Calculated properties

Compound  Symmetry  Case  Theory  Remark  Result
TaNbP2  Pc  neutral Ta vacancy, 32-atom cell  DFT-PBEsol  -  mean outward relaxation of the nearest neighbours around the defect -0.045 Å; maximum atomic displacement in the host lattice 0.077 Å
zeta-Nb4C3(11-20) slab  -  6.2-Å-thick slab  DFT-PBEsol  -  work function 3.7 eV
TaNbSi(11-20) slab  P3m1  5.0-Å-thick slab  DFT-PBE  -  average nearest-neighbor distance ⟨dNN⟩ 2.498 Å; z_max − z_min of the slab's atomic positions 4.158 Å; minimum atomic pair distance r_min 2.464 Å
R8 Ge  R-3  neutral interstitial C, 32-atom supercell, referenced to the pure elements  rev-vdW-DF2  doubtful: it includes the strain energy of another functional's geometry  ΔEf 2.7 eV
LaSbTe  P4/nmm  -  DFT-PBEsol  doubtful  DOS within ~0.2 eV of EF 0.235 states/eV per atom
Co6NiPdSi8  R3  -  r2SCAN+rVV10  -  DOS within ~0.4 eV of EF 0.343 states/eV per atom
L12 Pd3Fe  -  neutral Fe monovacancy, 32-atom host supercell  DFT-r2SCAN  doubtful  net spin magnetic moment per cell 31.11 Bohr magnetons
TeSe  P2  -  PBE+D3(BJ)  -  ρ 6.112 g/cm^3; average nearest-neighbor distance ⟨dNN⟩ 2.618 Å; average nearest-neighbor distance around Te (CN = 2) 2.752 Å; average nearest-neighbor distance around Se (CN = 2) 2.625 Å
t-BaSnF4  -  sheet, 2L  PBE0@PBE  -  calculated band gap Eg 5.2 eV
Cd2STe  Pmn2_1  -  DFT-r2SCAN  -  formation enthalpy -0.7 eV per atom
MgSnAs2  R3m  neutral interstitial H, 28-atom supercell, referenced to the pure elements  PET-MAD-S 1.6 (machine-learned potential)  -  ΔEf 0.4 eV
Ge2STe(010) slab  Cm  4.0-Å-thick slab  DFT (LDA)  -  CBM depth below vacuum 4.1 eV
MoP  P-6m2  (11-20) surface, 6.5 Å film  optB88-vdW  doubtful: it includes the strain energy of another functional's geometry  γ_surf 2.5 J/m^2
TaNb2C3(001) slab  I4/mmm  20.2-Å-thick slab  SCAN  doubtful: it includes the strain energy of another functional's geometry  γ_surf 1.6 J/m^2
Si4Ge3Sn  P3m1  -  DFT-PBE  -  calculated energy gap between occupied and unoccupied states 0.000 eV
γ-CuI(110) slab  -  19.0-Å-thick slab  r2SCAN+SOC  doubtful: it includes the strain energy of another functional's geometry  γ_surf 0.1 J/m^2